one He atom on free-standing graphene with a four-atom hole (one C and its three neighbours), at the transition state for passing through by r2SCAN+rVV10 (remark: the spin state depends on the k-mesh) => net spin moment 1 μB
Si dangling bond backed by N_2O, with added Cl, in the interface region of Si₂N₂O on a Si(001) substrate, depth in a-Si₂N₂O = 3.4 Å, relative to interface 2 by HSE (remark: one site in one model) => net spin moment (charge state 0) 0.00 μB, length of the Cl atom's shortest bond, to Si (charge state 0) 2.017 Å, intrinsic atomic orbital (IAO) charge of the Cl atom (charge state 0) -0.24 e